compound	symmetry	case	measured	functional	computed energy band gap [eV]
MgCdZn2O4	P3m1	+2.25% biaxial strain in the (0001) plane, other dimensions held	-	PBE0@PBE	2.19
TiTaC₂	R3̄m	-	-	LDA	0.00
KPb₂AsF₂	P6̄m2	external pressure of 2 GPa	-	HSE06	0.67
PtCo₃Ge₂Si₂	Pm	under uniaxial strain of -1% in the [001] direction	-	TPSS	0.00
barium zinc tungstate	Fm3̄m	under uniaxial strain of +2.4% in the [110] direction	-	PBEsol	2.87
Ta₂MoCo₉	R3m	-	-	PBE	0.00
Sr₃HfSn₂O₉	P4/mmm	-	-	HSE06	3.24
HfO2	P42/nmc	+1.5% biaxial strain in the (110) plane	unstrained HfO2 (amorphous): band gap 5.7 eV (electron energy loss spectroscopy)	HSE06@PBE	6.46
Li₄CaB₂O₆	Pnnm	-1.5% biaxial strain parallel to (100)	-	PBE	4.88
Pb₂Zn₂SeSTe₂	P3m1	-	-	HSE06	1.13
InGa5SbAs5	P3m1	-	-	PBE	0.00
dipotassium telluride	Fm3̄m	external pressure of 4 GPa	-	HSE06	3.31